crystal, space group, method, E_f [eV/atom]
AgSc2AsSe2, I-4m2, optB88-vdW, -1.0
ZrTa2Ga4, I4/mmm, MS2, -0.4
Cs2SrPbBi2, P-4m2, PBEsol+D3, -0.5
InSnBi, F-43m, PET-OMat-S (machine-learned potential), 0.1